gas-phase protolysis TaHCp2(OH)2 + H2O → TaCp2(OH)3 + H2 | ωB97M-V//ωB97X-D3(BJ) (remark: this method missed its lab check on activation energies) | 298 K activation enthalpy for the singlet channel measured from the separated-reactant asymptote: 72.5 kJ/mol
SiH3(NMe2) adsorbed on fluorinated hexagonal La2O3(0001), with 15.0 F per nm², non-dissociative adsorption, θ = 0.83 nm⁻² | r2SCAN+rVV10 (remark: not checked against measurements; one of several forms of this termination; the surface is metastable, as it has a lower form) | adsorption energy E_ads (negative = exothermic): -1.01 eV
hydrolysis of the Si–O bond of Si(CH₃)₂F-OSiH₃ (a low-k organosilicate cluster model) in aqueous solution, model with 3 extra explicit waters, reacting associatively in pure water | LC-ωPBE-D3(BJ)/SMD//B3LYP-D4 (remark: this method missed its lab check; in ωB97M-V/SMD it lies below a neighboring minimum, so is no barrier from that side) | G(TS2) − G(separated reactants) for H transfer at 25 °C: 89.0 kJ/mol | Gibbs free energy of TS3 (Si-O bond cleavage and H transfer) relative to the separated reactants at 25 °C: 88.2 kJ/mol
antipolar orthorhombic (Pbca) HfO₂ co-doped with 3.12 cat.% Si and 3.12 cat.% Sn, zero pressure, one Hf₃₀SiSnO₆₄ SQS | LDA (remark: not checked against measurements) | energy relative to the polar o-phase (Pca2_1): -4.9 meV per formula unit